First-principles data

N in the symmetric tilt Σ3(111)/[1-10] GB of fcc Ir (1 solute atom per 0.77 nm²) was studied in r²SCAN (remark: only its sign was checked against measurements), where its Rice-Wang change in the work of separation per solute atom (negative if embrittling) (solute left where the cleavage finds it) equals -2.86 eV and its change in the work of separation per area (solute left where the cleavage finds it) equals -0.60 J/m².

Within RPBE//r2SCAN+rVV10, the reaction Si2H6(g) → Si2H5* + H* (dissociative adsorption) at the two atoms of one dimer (bare Si and bare Si) on clean Si(001)-2×1 with a single Sb atom immediately beneath the site (lateral cell area of 2.36 nm²) (remark: not checked against measurements; its electronic state is in doubt) is found to have an adsorption energy before reaction (negative if bound) of 0.17 eV.

Within rev-vdW-DF2, Ru(cyclo[CCHCHCHCH])Cp adsorbed on Ru(0001) is found to have a net Bader charge on the adsorbate of -0.26 e, a work function change on adsorption (one adsorbate per 1.59 nm²) of -0.98 eV and a highest harmonic wavenumber of the adsorbate of 3157 cm-1.

Within r²SCAN, O on the N site (O_N) in Si2N2O (space group #36) (ground-state configuration in each charge state) (remark: not checked against measurements) is found to have a relaxation volume (charge +1, Fermi level at the valence band top) of -5.3 Å³, a relaxation volume (charge +1, Fermi level at the conduction band bottom) of 5.3 Å³, a slope of the formation energy with tensile biaxial strain in the (001) plane (charge +1, Fermi level at the valence band top) of 73 meV/% and a slope of the formation energy with tensile strain under uniaxial stress along [100] (charge +1, Fermi level at the valence band top) of 29 meV/%.